Simulation summary

Crystal  Symmetry  Theory  Remark  E_form [eV atom⁻¹]
Ga3Al5P7As  R3m, No. 160  DFT-PBEsol  -  -0.49
InGa2BN4  R3m  DFT (r2SCAN)  -  -0.27
VPSe  Immm, No. 71  DFT (r2SCAN)  doubtful: it includes the strain energy of another functional's geometry  -0.61
Pt7Ge  Fm-3m, No. 225  DFT-PBEsol  -  -0.16
BaCdNH  P63mc  DFT (r2SCAN)  doubtful: two programs disagree under PBEsol  -0.28
Pb6Si3C  I-4m2, No. 119  PET-OMat-S (machine-learned potential)  -  0.51
MgCdPt3Si  R3m  hybrid DFT (HSE06)  -  -0.80
Pt3Ag  Pmm2, No. 25  RPA@PBEsol  doubtful: it includes the strain energy of another functional's geometry  0.04